Calculated properties

| formula | symmetry | theory | result |
|---|---|---|---|
| Nb3MoGa2C2 | P3m1 | DFT-r2SCAN | colour parameter L* 75; a* value 0.00; color parameter b* -2; chroma C* 2 |
| MnCrSe4 | P2/m | r2SCAN+rVV10 | shear modulus of elasticity 20.8 GPa; Young's modulus 54.1 GPa; transverse contraction ratio 0.30; calculated density 5.70 g/cm³; bulk modulus under hydrostatic loading 41.0 GPa; universal anisotropy factor AU 1.9 |
| Fr2KAuF6 | Fm-3m | r2SCAN shifted to the HSE06 gap | threshold energy for direct absorption of 10 per micrometer 3.12 eV; α at 589 nm (direct transitions only) 0.00 per μm; ideal solar conversion efficiency of a 0.5 micron thick PV cell without phonon-assisted absorption 1.1 % |
| Zr2CSb | R-3m | DFT-r2SCAN | worst-axis resistivity scaling figure of merit ρ0 × λ 26.3 ×10⁻¹⁶ Ω m² |
| C10H16CoN2O4S4 | P21/c | r2SCAN+rVV10 | magnetic moment per atom 0.08 μB per atom |
| ScMgRh | I4mm | DFT-r2SCAN | real permittivity ε′ at 633 nm 0.26; imaginary part of the dielectric constant at a wavelength of 633 nm 13 |
| B2 LuAu | Pm-3m | DFT-r2SCAN | colour parameter L* 73; a* value 14; color parameter b* 18; chroma C* 22 |
| Nb2VB4 | Immm | DFT-r2SCAN | shear modulus of elasticity 211 GPa; Young's modulus 505 GPa; transverse contraction ratio 0.20; calculated density 6.71 g/cm³; bulk modulus under hydrostatic loading 277 GPa; universal anisotropy factor AU 0.07 |
| C8H8AgN3O3 | P-1 | r2SCAN+rVV10 | electron effective mass along a direction 23° from [1−11] 2.5 m_0; electron effective mass along a direction 19° from [1−1−1] 5.6 m_0 |
| In3Ga | Cmcm | DFT-r2SCAN | interband ε2 at 0.5 eV 202; interband ε2 at 0.75 eV 111; interband ε2 at 1 eV 75; interband ε2 at 1.25 eV 53; interband ε2 at 1.5 eV 35; interband ε2 at 2 eV 15 |
| Tl2CuCl2F2 | Cmce | r2SCAN+rVV10 | electron band mass 11.00 m_0 |
| SrPd6In6 | Immm | DFT-r2SCAN | average partial charge on strontium by Bader partitioning 1.34 e; average partial charge on palladium by Bader partitioning -0.58 e; average partial charge on indium by Bader partitioning 0.36 e |